At the PBEsol on HSE06 geometries level, the P_Si-Mg_Si complex in 4H-SiC (4H polytype, charge 0, spin 1/2, on the quasi-cubic site of Si and the quasi-cubic site of Si, about C1 symmetry, nucleus: C with 4 Si at 1.88 to 1.90 Å, 2.88 Å from the atom with the most spin) shows an isotropic ¹³C hyperfine coupling constant of 11.2 MHz, a dipolar ¹³C hyperfine coupling constant T (A∥ = a_iso + 2T) of 5.67 MHz and a Voronoi spin population of the atom of 0.053 electrons.